Q: What does r2SCAN+rVV10 give for a free-standing (001) film of 6 cation layers cut from polar orthorhombic (Pca21) ZrO2 (polar axis c, at +3% biaxial strain, bare, faces named by its polarization as cut) (remark: this method missed its lab check; the film left that phase as it relaxed, and what it became depends on the search)?
A: The change from the bulk in the spacing between cation layers 1 and 2 (counted from the polarization's positive face) is -12.0 %, the change from the bulk in the spacing between cation layers 2 and 3 (counted from the polarization's positive face) is 11.7 %, the change from the bulk in the spacing between cation layers 3 and 4 (counted from the polarization's positive face) is -10.2 %, the change from the bulk in the spacing between cation layers 4 and 5 (counted from the polarization's positive face) is 11.7 % and the change from the bulk in the spacing between cation layers 5 and 6 (counted from the polarization's positive face) is -11.9 %.